Task: estimate the r²SCAN result for Ru-site W at the commensurate RuAl(110)/TaN(0001) heterointerface, with TaN in the WC structure type and Ta-terminated (most energetically favourable site, 1 impurity atom per 1.51 nm², cell matching 6:10, misorientation 24.7°, strain on TaN 1.6%/-0.5%) (remark: an idealized interface, with no sites tried inside the TaN).
Answer: shortest W-Ru distance from the solute 2.66 Å, shortest W-Al distance from the solute 2.66 Å, shortest W-Ta distance from the solute 2.68 Å, QTAIM charge of the W solute -0.81 e and volume of the Voronoi polyhedron around the W solute 15.3 Å3